DFT results

formula	symmetry	system	functional	remark	result
monoclinic (P21/c) HfO2 with Al on 3.12% of the cation sites and Ta on 3.12% of the cation sites	-	stress-free, one quasi-random Hf30AlTaO64 cell	HSE06 hybrid DFT	not checked against measurements	theoretical bandgap energy (counting any defect levels) 5.27 eV
bare W(110)	-	reaction Hf(NMe2)4 → C8H23HfN4* + H* (by C-H scission; Hf(NMe2)4 = tetrakis(dimethylamido)hafnium) at a full inhibitor layer of N,N-dimethylaniline (bound by PhNMe2 → C8H10N* + ½ H2; 2.0 per nm²), 1.48 nm² cell, gas at 10 Pa	transition-state theory on optB88-vdW//r²SCAN+rVV10	not checked against measurements; assumes that the H is carried off; with estimated vibrations	log10(r_net / s⁻¹) per site at 150 °C, competing reactions neglected -10.7; log10(r_net / s⁻¹) per site at 250 °C, competing reactions neglected -10.0; log10(r_net / s⁻¹) per site at 350 °C, competing reactions neglected -9.4
In-Ga-O in the amorphous phase (In:Ga at. ratio 2:1)	-	O atom (bonded to 3 In; 3.80 Å from the defect) at interstitial H (charge +1; as a hydroxyl; nearest metals In at 2.5 Å, In at 2.6 Å, Ga at 2.6 Å, In at 2.6 Å and In at 2.7 Å)	r2SCAN meta-GGA	such values missed their lab check; a learned potential made the glass; the sign means little, as η is near 1	NQCC C_Q for ¹⁷O -1.82 MHz; quadrupolar asymmetry parameter ηQ 0.96
Cu (111), bare	-	reaction Hf(OtBu)4 → C16H35HfO4* + H* (by C-H scission; Hf(OtBu)4 = tetrakis(tert-butoxo)hafnium) at a full inhibitor layer of butanethiol (bound by BuSH → C4H9S* + ½ H2; 6.1 per nm²), 10 Pa gas pressure, 1.48 nm² cell	transition-state theory on rev-vdW-DF2//r²SCAN+rVV10	not checked against measurements; a surface atom is drawn up, over an unknown barrier; from a constrained structure, not a true saddle; with estimated vibrations	activation energy for reaction out of the adsorbed state from the Arrhenius equation at 250 °C 4.04 eV; base-10 logarithm of the unimolecular rate constant from the adsorbed state in s⁻¹ at 250 °C -27.4; log10 of the probability of reaction per gas-surface collision at 250 °C -44.4
reaction Ti(N(CH3)2)4* → Ti(CH3NCH2)(N(CH3)2)3* + H* on Si-terminated C54-TiSi2(111)	-	-	r²SCAN+rVV10//rev-vdW-DF2	this method puts whole depositions too far uphill	reaction energy relative to isolated adsorbed species, without coadsorbate interactions 0.34 eV
interstitial F at the metastable form of the coincidence interface of Al-terminated θ-CuAl2(001) with N-terminated WC-type TaN(0001)	-	1 solute per 1.08 nm², 3:15 surface unit cell match, twist angle 15°, TaN strain 0.1% and -3.7%	r2SCAN meta-GGA	not checked against measurements; an idealized interface, with no sites tried inside the TaN; the clean interface may be only metastable; a lower structure may exist	most negative segregation energy from an interstitial site in bulk CuAl2 (negative if segregation is favoured) -0.91 eV
the aqueous cleavage of the Ga-O bond of Ga(OH)2(H2O)-OGa(OH)2(H2O) (a cluster model of Ga2O3) by H2O2 (keeping its O-O bond)	-	3 further explicit waters, etchant at 1 mol/L, a path on which the metal first binds the new group	B3LYP-D4/C-PCM	this method missed its lab check; the metal has fewer neighbors than in many solids, so may react far more easily than its film; the metal may hold too few waters; ωB97M-V's barriers on metals are below measured ones; forms with a further bridge, which can be much lower, were left out	Gibbs free energy increase at 25 °C between the two points that define the ωB97M-V barrier 42.6 kJ/mol
atomic Cl adsorbed on Si(111), with one Cl on each top Si atom	-	coverage 0.87 per nm²	r²SCAN+rVV10	a bond of the surface opens	surface distortion energy 2.56 eV; adsorbate-surface interaction energy E_int at the adsorbed geometry -2.99 eV; dispersion component of the adsorption energy from the nonlocal correlation functional -0.20 eV; ΔZPE_ads 0.04 eV; highest normal-mode wavenumber of the adsorbate in the harmonic approximation 535 1/cm
reaction Al(C2H5)3* → Al(C2H5)2* + C2H5* on Al/Ni-terminated NiAl(110) precovered with 3.2 C2H5 per nm²	-	cell cross-section 0.94 nm^2	rev-vdW-DF2	this method missed its lab check on clean surfaces' barriers; the saddle has no imaginary mode on a rigid slab	activation energy (Ea) relative to the adsorbed reactant state 0.15 eV; transition-state energy referenced to the vapour-phase reactant -0.85 eV; change in transition-state energy from the clean surface, with both energies relative to the gas 0.13 eV
Ru-doped Rh Σ5 (210)[001] symmetric tilt grain boundary (fcc)	-	area per solute atom of 0.81 nm²	DFT (PBEsol)	only its sign in r2SCAN was checked against measurements	effect of solute on work of separation, per solute atom, Rice-Wang (positive = cohesion-enhancing, negative = embrittling), ground-state solute site on either fracture surface 0.00 eV
reaction [In(NH3)(H2O)5]³⁺ + NH3 ⇌ [In(NH3)2(H2O)4]³⁺ + H2O in aqueous solution	-	-	DLPNO-CCSD(T)/CBS//B3LYP-D4 plus ωB97M-V/SMD solvation with no outer waters	the same calculation in ωB97M-V/SMD missed its lab check; the method's mean absolute error on like measurements is 9.5 log units	log stability constant (log₁₀ K) at 25 °C 6.2
D022 Al3Hf	-	TiAl3 prototype, Pearson symbol tI8	RPBE	not checked against measurements	square of the intraband plasma energy along the a axis 24.0 eV²; (ħω_p,c)² 20.5 eV²
pristine Cu(111) against a methylated amorphous SiO2 model of SiOCH bearing 2.8 Si-CH3 and 1.4 OH groups per nm²	-	initial uptake of HfCl4 after the inhibitor butylphosphonic acid (100 Pa; a full layer wherever it stays), precursor gas at 10 Pa	transition-state theory on optB88-vdW//r²SCAN+rVV10 (no better than guessing on published processes)	r2SCAN+rVV10 missed its lab check on sticking probabilities; first steps on ideal surfaces, not a film's selectivity; one patch of a glass that a learned potential made; the limits are for a further step that takes 1 s or no time; the slab may have a lower form; this approach missed its lab check on selectivity; uptake on Cu(111) is rough	lower limit of log10 of the uptake-rate ratio Cu(111)/SiOCH at 150 °C -17.3; lower limit of log10 of the uptake-rate ratio Cu(111)/SiOCH at 250 °C -17.3; lower limit of log10 of the uptake-rate ratio Cu(111)/SiOCH at 350 °C -17.2; upper bound of log_10(r_Cu(111)/r_SiOCH), r = uptake rate, at 150 °C -11.5; upper bound of log_10(r_Cu(111)/r_SiOCH), r = uptake rate, at 250 °C -10.0; upper bound of log_10(r_Cu(111)/r_SiOCH), r = uptake rate, at 350 °C -9.0
4H-CSi	P6_3mc, No. 186	point defect Ag_Si, 4H polytype, 1×10²⁰ cm⁻³ neutral defects on hexagonal Si sites, 3 unpaired electrons each, within the RTA at 300 K	PBEsol (partly with r²SCAN force constants) + T-matrix and Boltzmann transport	the same calculation in r2SCAN missed its lab check; leaves out scattering by the defect's spin or reorientation; from a small supercell, whose images affect the defect strongly	frequency below which phonons carry 50% of the heat 2.6 THz; phonon mean free path (MFP) at which cumulative κ reaches 50% of the total 350 nm
the aqueous oxidation of the Ge-Ge bond of GeF3-GeH3 (a cluster model of germanium) by HO2⁻	-	3 further explicit waters, etchant at 1 mol/L, multistep oxidation	ωB97M-V/SMD//B3LYP-D4	this method missed its lab check; probably too high, as this functional overestimates saddles with a long O-O bond; ωB97M-V's barriers for Ge and SiGe are far above those from measured etch rates	gas-phase electronic energy term in the Gibbs free energy barrier ΔG‡ at 25 °C 107.4 kJ/mol; continuum solvation contribution to the Gibbs energy of activation at 25 °C -11.3 kJ/mol; ZPE contribution to ΔG‡ at 25 °C -6.4 kJ/mol; thermal correction to ΔH‡ at 25 °C (ZPE not included) -0.1 kJ/mol; −TΔ‡S (25 °C) 1.8 kJ/mol
the gas-phase dissociative ionization e⁻ + RuOCl2 → RuOCl⁺ + Cl + 2 e⁻	-	-	r²SCAN-D4//ωB97X-D3(BJ)	not checked against measurements; a ground state's spin is unsure	thermodynamic threshold (T = 0 K) 12.97 eV